Simulation summary

SnZnSe2 (R3m), sheet, 1 layer; PET-OMAD-S (machine-learned potential) (remark: doubtful: it includes the strain energy of another functional's geometry); ΔHf: -0.38 eV per atom
CoCu (P6̄m2), (112̄0) surface, 8.6 Å thick layer; DFT-PBEsol; average DOS within approximately ±0.2 eV of the Fermi level: 1.097 states/eV per atom; highest spin moment of any atom: 1.854 μB
TaNbP₂ (Cm), (010) surface, 8.3 Å thick layer; DFT-PBE; mean nearest-neighbour distance: 2.475 Å; geometric slab thickness excluding atomic radii: 6.714 Å; shortest interatomic distance d_min: 2.384 Å
Al5PAs4 (Cm), neutral As vacancy (site 1 of 4), 30-atom cell; MS2 (remark: doubtful); net spin magnetic moment per cell: 0.333 μB; highest spin moment of any atom: 0.034 μB
zinc-blende AlP (F-43m), (110) surface, 5.8 Å film; MACE-MPA-0+D3(BJ) (machine-learned potential); surface energy: 1.10 J m-2
Pd₄S (P4̄2₁c), neutral Pd-on-S antisite defect (PdS), 40-atom host supercell; DFT-PBEsol; average DOS within approximately ±0.4 eV of the Fermi level: 0.695 states/eV per atom
Zn₂La (Fd3̄m), neutral H in an interstitial position (Hᵢ), 24-atom host supercell; LAK; average DOS within approximately ±0.4 eV of the Fermi level: 0.486 states/eV per atom
InGaSSe (R3m); PET-OMat-S+D3(BJ) (machine-learned potential); arithmetic mean of the Voigt and Reuss shear moduli: 16.65 GPa; VRH Young's modulus: 41.99 GPa; elastic tensor component C11: 81.71 GPa; elastic tensor component C12: 22.57 GPa; elastic tensor component C13: 10.21 GPa; elastic tensor component C33: 37.50 GPa
SnPtSe₂S₂, sheet; DFT-PBEsol; ionization energy: 5.44 eV
high-temperature BaGeO₃, (001) surface, 12.8 Å thick layer; LAK; ionization energy: 5.47 eV
Ru (Fm-3m), (111) surface, 10.9 Å film; DFT-PBE (remark: doubtful: it includes the strain energy of another functional's geometry); surface energy: 2.38 J m-2
CoNiCu₂Al₆ (P3m1), (112̄0) surface, 8.1 Å thick layer; DFT (LDA) (remark: doubtful: it includes the strain energy of another functional's geometry); surface energy: 1.79 J m-2
InGaAlN3 (P21), (001) surface, 14.6 Å film; HSE06@PBE; computed Eg: 2.94 eV
LiCu₂Sn (P6₃/mmc); DFT-PBE; ΔHf: -0.15 eV per atom
MgO (Fm3̄m), (001) surface, 4.2 Å thick layer; DFT-PBEsol; electron affinity: 1.91 eV; vs lab value: MgO (rocksalt, Fm-3m): electron affinity = 0.85 eV (300 K)
Si, sheet; GFN1-xTB (tight binding); mean 2D Young's modulus: 57.33 N/m
Li4TaBiNb2O12 (R3); DFT-r2SCAN; computed Eg: 2.39 eV
LaY (R3m), (11-20) surface, 3.7 Å film; DFT-PBEsol; computed Eg: 0.00 eV; vs lab value: bulk LaY (phase not stated): band gap = 0 eV (a metal, no gap)
CdHgTe₂ (P3m1); SCAN; computed occupied-unoccupied gap: 0.000 eV
MgZn4SSe4 (R3m), Li substituting for Zn (site 2 of 4), 1 in 12; PET-OMat-S (machine-learned potential); ΔE_sub: -0.37 eV
In₄Sb₃N (P4̄3m); MS2 (remark: doubtful: it includes the strain energy of another functional's geometry); ΔHf: 0.15 eV per atom
ZrS₂ (P6₃mc), sheet, 1 monolayer; PBE+D3(BJ); ΔHf: -1.56 eV per atom
HfZr₂CN₂ (Immm); DFT-PBE; lattice parameter along the a axis: 3.262 Å; unit cell dimension b: 4.611 Å; c lattice constant: 9.811 Å; crystallographic density Dx: 9.024 g/cm^3; mean nearest-neighbour distance: 2.283 Å; shortest interatomic distance d_min: 2.273 Å
SrBiO2Cl (Cmcm), (100) surface, 11.4 Å film; DFT-r2SCAN; ionization energy: 6.15 eV